Task: estimate the HSE06 (partly with r2SCAN force constants) + T-matrix and Boltzmann transport result for interstitial Fe in wurtzite AlN in P63mc (charge +1, 3 unpaired electrons, no free-carrier scattering, 1e20 defects/cm³, averaged over directions) (remark: the same calculation in r2SCAN missed its lab check on dopants that give free carriers; the defect's scattering is probably a little low; leaves out scattering by the defect's spin or reorientation).
Answer: phonon heat conductivity at a temperature of 200 K 224 W/m-K, phonon heat conductivity at a temperature of 400 K 117 W/m-K and phonon heat conductivity at a temperature of 600 K 82.4 W/m-K

Task: estimate the ωB97X-D3(BJ) result for gaseous NHF2⁺ (doublet, cation of: difluoroamine).
Answer: energy of zero-point vibrations 0.533 eV

Q: What does rev-vdW-DF2 give for the reaction Mo((CH3)3CN)* → Mo(CH3C(CH2)(CH3)N)* + H* on Mo(111) (remark: this method puts whole depositions too far uphill)?
A: The energy of reaction with all species adsorbed separately is -0.09 eV.

Task: estimate the RPBE//rev-vdW-DF2 result for SiH3 on Si-terminated tetragonal MoSi2(112) with 12.1 preadsorbed O atoms per nm² (periodic surface cell of 1.24 square nanometres) (remark: the same calculation in rev-vdW-DF2 missed its lab check on clean surfaces; the surface itself rearranges; the layer has a lower arrangement that the search missed; may include a further rebuilding of the surface).
Answer: E_form using SiH4 gas and H2 gas as references 0.42 eV and ΔE_ads relative to the clean surface (positive = weaker adsorption) 0.93 eV

Task: estimate the B2GP-PLYP-D3(BJ)//ωB97X-D3(BJ) result for the gas-phase ion-pair formation e⁻ + Rh(Me-amd)(C2H4) → Rh(Me-amd)⁻ + C2H4⁺ + e⁻ (Me-amd: N,N'-dimethylacetamidinato) (remark: not checked against measurements; a ground state's spin is unsure).
Answer: thermochemical onset at 0 K 12.16 eV

Task: estimate the PBE0-D3(BJ) result for the gas-phase reaction InH3(NH2Me) → InH3 + MeNH2.
Answer: reactant In-N distance to the leaving group 2.373 Å, Wiberg-Mayer bond order to the leaving group (total) 0.37, reciprocal of the compliance constant of the bond that breaks 71 N/m, net Bader charge on the leaving group in the reactant 0.11 e and unrelaxed electronic dissociation energy 100 kJ/mol

Task: estimate the r2SCAN+rVV10 result for polar orthorhombic (Pca21) ZrO2 with Sc on 12.5% of the cation sites and Ta on 12.5% of the cation sites (fully relaxed Zr24Sc4Ta4O64 supercell, one special quasi-random structure).
Answer: volume per cation 33.32 Å^3 and mean polar displacement of the anions from their fluorite sites 0.286 Å

Q: What does rev-vdW-DF2 give for the reaction Me-amd* + CH3CH2OH* → HMe-amd* + CH3CH2O* on Ir(111) (HMe-amd: N,N'-dimethylacetamidine, Me-amd: N,N'-dimethylacetamidinate) (remark: this method missed its lab check)?
A: The ETS − EIS, with the reactants adsorbed separately as the initial state is 0.31 eV.

Task: estimate the rev-vdW-DF2 result for a WS2/MoS2/WS2 trilayer with AbA BcB CaC stacking (bottom to top) (stacking written from the bottom layer up, anion sites capitalized, lattice mismatch fully accommodated by strain) (remark: not checked against measurements).
Answer: VBM relative to the vacuum level above -5.557 eV and E_CBM w.r.t. the vacuum above the top surface -4.465 eV

Task: estimate the r²SCAN result for niobium nitride (NbN) in Fm-3m, #225 (under [111] uniaxial tensile stress) (remark: this method missed its lab check; in r2SCAN the structure is unstable, or nearly so, even before it's strained; another distortion may set in much earlier; earlier instabilities weren't tested).
Answer: ideal tensile strength σ_ideal at the first Cauchy stress maximum 101.4 GPa and theoretical strength as a fraction of the modulus of elasticity E 0.551

Q: What does r2SCAN with HSE06 band edges give for Cu_i in cubic scandium oxide in Ia-3, #206 (at the chemical-potential limit giving the lowest formation energy, Δμ(Cu) = 0 eV (elemental reference)) (remark: a lower state may be missing; not checked against measurements)?
A: The charge-state +3 formation energy (EF at the VB maximum) is -2.45 eV, the charge-state +2 formation energy (EF at the VB maximum) is -1.64 eV, the charge-state +1 formation energy (EF at the VB maximum) is 0.14 eV and the ΔHf (EF = E_VBM + Eg/2) is 2.99 eV.

Q: What does r2SCAN + one-dimensional multiphonon theory with HSE06 coupling give for the Hf_In–V_O complex in IGZO (InGaZnO4) in P2/m, #10 (cation-ordered model, In site with 6 nearest-neighbour O averaging 2.19 Å, O site with 1 Ga and 3 In nearest neighbours averaging 2.15 Å, net spin moment 0 μB for charge +3 and 1 μB for charge +2) (remark: one charge is never the lowest (negative U); the pair isn't bound at some charges; from an extrapolated curve; near or past the s-wave limit, so it only shows fast capture; such values missed their lab check badly, and real capture can be far faster)?
A: The direct non-radiative multiphonon capture cross-section for electrons at 300 K, defect initially in charge state +3 is 4.7e-14 cm².

Q: What does r2SCAN+rVV10 give for Nb(110) with adsorbed TiCl4 and no other surface species or termination layer (undissociated, 0.81 molecules/nm²) (remark: this method missed its lab check)?
A: The adsorption energy (negative if bound) is -5.00 eV.

Task: estimate the transition-state theory on rev-vdW-DF2//r2SCAN+rVV10 result for the reaction [C2H3O2]* + Ru(tmm)(CO)3 → [C2H3O2]Ru(tmm)(CO)2* + CO (Ru(tmm)(CO)3 = tricarbonyl(trimethylenemethane)ruthenium) at a full inhibitor layer of acetic acid (bound by AcOH + OH* → C2H3O2* + H2O; 4.1 per nm²) on amorphous TiO2 with 4.1 OH/nm² (1.46 nm² supercell, gas pressure 10 Pa) (remark: not checked against measurements; an unconfirmed saddle; one patch of a glass that a learned potential made; with estimated vibrations).
Answer: log₁₀ of the net reaction rate per surface site (s⁻¹) at 150 °C, side reactions ignored -16.0, log₁₀ of the net reaction rate per surface site (s⁻¹) at 250 °C, side reactions ignored -13.1 and log₁₀ of the net reaction rate per surface site (s⁻¹) at 350 °C, side reactions ignored -11.1

Task: estimate the GGA-PBEsol result for pseudomorphic tungsten on rhodium (100) (remark: the same calculation in r2SCAN+rVV10 missed its lab check on wetting).
Answer: energy change per atom on transferring metal from its unstrained bulk to monolayer 1 (negative when it wets) 0.48 eV, incremental formation energy per atom of layer 2 vs. unstrained bulk metal 0.06 eV, incremental formation energy per atom of layer 3 vs. unstrained bulk metal 0.48 eV, excess surface energy of the monolayer-covered substrate over the bare substrate, bulk-metal reference 1.09 J m⁻², binding energy per atom of the first monolayer relative to free atoms (positive = bound) 8.66 eV and energy cost per atom of placing the first monolayer in the second layer, with the substrate's top layer above it -1.16 eV

Task: estimate the HSE06-D3(BJ)//r2SCAN+rVV10 result for the reaction C2H5* → H* + C2H4(g) (β-hydride elimination; the group's β H atom goes to the Si atom that bore the alkyl) at two neighbouring atoms of a step's edge (Si-C2H5 and Si-H) on otherwise H-terminated 4H-SiC(000-1) with bilayer steps (2.62 nm² simulation cell) (remark: not checked against measurements).
Answer: E_rxn to fully separated products 1.35 eV, E_rxn, adsorbed final state, no desorption 1.16 eV and desorption energy of the gas-phase product 0.19 eV

Task: estimate the ωB97M-V/SMD//B3LYP-D4 result for the aqueous cleavage of the Si-O bond of Si(CH3)2(OH)-OSi(OH)3 (a cluster model of a low-k organosilicate) by acid hydrolysis with H3O⁺ (3 further explicit waters, etchant at 1 mol/L, associative path) (remark: this method missed its lab check; probably too high, as the hydronium must stay beside the bond).
Answer: Gibbs energy of activation at 25 °C taken as the largest increase from the reactants or any preceding minimum 95.1 kJ/mol, per-bond log10 TST rate (rate in s⁻¹) for 1 M etchant at T = 25 °C -3.9 and log k2 (Eyring, per bond, k2 in M⁻¹ s⁻¹, 25 °C, infinite dilution) -3.9

Task: estimate the r2SCAN+rVV10 result for polar orthorhombic (Pca21) HfO2 with Ti on 9.38% of the cation sites (unstressed, one Hf29Ti3O64 SQS, uniform polarization inversion, SA-type oxygen displacement across the cation planes, Pbcm structure on the path).
Answer: transition-state volume per cation 31.95 Å^3 and calculated bandgap energy (at the transition state) 3.46 eV

Task: estimate the r²SCAN result for migration of the silicon interstitial in vanadium aluminum carbide (V2AlC) in P63/mmc, #194.
Answer: m_Si, lowest-energy state 0.0 Bohr magnetons, relaxation volume in the lowest-energy state 12.9 Å^3, d_min(Si-Al) in the lowest-energy configuration 2.24 Å and d_min(Si-V) in the lowest-energy configuration 2.64 Å

Q: What does RPBE//r2SCAN+rVV10 give for the reaction Sn (second layer) + Si (top layer) → Sn (top layer) + Si (second layer) (direct exchange between the top two layers; the two bonded atoms swap places directly, with no adatom or vacancy to help) on Cl-terminated Si(001)-(2×1) under −3.0% in-plane strain (2.22 nm² simulation cell) (remark: not checked against measurements)?
A: The activation energy Ea is 2.22 eV, the reverse activation energy is 2.39 eV and the ΔE‡_overall, largest rise from any state to a subsequent one is 2.22 eV.

Task: estimate the r2SCAN+rVV10 result for vacancy-compensated Ba-doped HfO2 in the antipolar Pbca structure, 9.38% Ba on cation sites, 4.69% V_O on O sites (fully relaxed Hf29Ba3O61 supercell, one special quasi-random structure).
Answer: effective coordination number of barium 6.6, mean bond length around Ba 2.581 Å, effective coordination number of hafnium 6.4, mean bond length around Hf 2.124 Å, effective coordination number of oxygen 3.2 and mean bond length around O 2.128 Å

Q: What does optB88-vdW//rev-vdW-DF2 give for the reaction CH3OH* → CH3* + OH* on Ni/Si-terminated NiSi(010) (axes b < a < c) (remark: not checked against measurements)?
A: The energy of reaction with all species adsorbed separately is -1.78 eV.

Q: What does LDA give for Gd-substituted polar orthorhombic ZrO2 with Gd on 6.25% of cation sites and 1.56% of the O sites vacant to compensate it (epitaxially strained to the (001) plane of the polar phase at -3% biaxial strain, in its own lowest-energy orientation, single Zr30Gd2O63 SQS) (remark: not checked against measurements)?
A: The smallest pseudocubic lattice constant is 4.891 Å, the median of the three pseudocubic lattice parameters is 5.059 Å and the largest of the three pseudocubic cell lengths is 5.294 Å.

Task: estimate the RPBE result for S substituting for Ru at the Σ9 (221)[1-10] symmetric tilt grain boundary in CsCl-type RuAl (1.25 solute atoms per nm²) (remark: not checked against measurements).
Answer: ΔE_seg, most stable site, referenced to the like site in bulk RuAl (negative for binding) -1.67 eV

Task: estimate the BEEF-vdW on rev-vdW-DF2 geometries result for an ordered monolayer of the carboxylic acid C7H6O2 (R-COOH → RCOO* + H*, R = phenyl, H* on a surface anion) on bare (-111) surface of the monoclinic polymorph of HfO2 (Γ = 2.29 molecules nm⁻², 1/cell) (remark: this kind of calculation missed its lab check; such changes were mostly too negative).
Answer: surface-dipole contribution to the work function change on coating (vacuum-level step, no band bending) -1.79 eV

Task: estimate the HSE06-D3(BJ)//r2SCAN+rVV10 result for the reaction Al* + 3 F* + 2 HCl(g) → Al vacancy + AlFCl2(g) + 2 HF(g) at a top Al atom (originally bonded to 3 F and 3 O) on F-terminated α-Al2O3(0001) (10.2 F/nm²) (reconstructed surface, 1.37 nm² cell) (remark: r2SCAN+rVV10 missed its lab check on which materials etch; the starting site has a lower form; the surface has many rebuilt forms, and lower ones may exist).
Answer: overall reaction energy per atom removed 4.85 eV

Task: estimate the ωB97M-V//ωB97X-D3(BJ) result for the gas-phase ion-pair formation e⁻ + MeNHNH2 → NH2NHCH2⁺ + H⁻ + e⁻ (parent molecule: methylhydrazine) (remark: not checked against measurements).
Answer: thermochemical onset at 0 K 9.09 eV

Q: What does HSE06 (relaxed in HSE06) give for interstitial O in amorphous In-Ga oxide (In:Ga = 2:1) (at a site where it rests at charge 0 as a peroxide ion, with O bonded to In at 2.26 Å, In at 2.35 Å, and O bonded to Ga at 1.93 Å, In at 2.21 Å, In at 2.40 Å) (remark: a learned potential made the glass; not checked against measurements, and a related check on crystals missed; one site in one model; includes a lasting rearrangement of the glass)?
A: The effective U parameter (correlation energy) is -0.27 eV.

Task: estimate the r²SCAN result for Li_Ga in beta-gallium oxide (ground-state configuration in each charge state) (remark: not checked against measurements).
Answer: lowest principal value of the elastic dipole tensor for q = -2, EF = E_VBM (positive = expansive) 3.2 eV, intermediate principal value of the elastic dipole tensor (positive = expansive) for charge state -2, Fermi level at the VBM 4.0 eV and most positive principal value of the elastic dipole tensor for charge state -2, Fermi level pinned at the VBM (positive for an expansive defect) 4.3 eV

Task: estimate the r2SCAN+rVV10 result for one Ti atom on free-standing monolayer h-BN with a six-atom hole (one ring) whose 6 rim atoms each carry one H (remark: not checked against measurements; an electronic state is unsure; assumes that the spin changes freely).
Answer: penetration barrier through the sheet from the landing site 0.64 eV

Task: estimate the ωB97M-V//r2SCAN+rVV10 result for dimethylbis(methylcyclopentadienyl)hafnium adsorbed on a full inhibitor layer of acetic acid (bound by AcOH + NH2* → C2H3O2* + NH3; 4.3 per nm²) on amorphous Si3N4 with 4.3 NH2 and 4.3 NH per 100 Å² of surface (1.16 nm² periodic slab model) (remark: not checked against measurements; one patch of a glass that a learned potential made; the slab has a lower form).
Answer: energy change on adsorption of the intact molecule (negative if bound) -1.07 eV

Task: estimate the r²SCAN result for a Ge dangling bond (backed by two Ge and one Si) near the interface of SiO2 on relaxed Si0.25Ge0.75(001) (0.5 Å into the Si0.25Ge0.75 from interface 2, total charge +1, reaction: Ge-H + H in a bond of the channel → bare Ge + H2) (remark: one path at one site in one model; the same calculation in HSE06 missed its lab check).
Answer: forward activation energy 1.31 eV, reverse activation energy 0.57 eV and ΔE_rxn 0.74 eV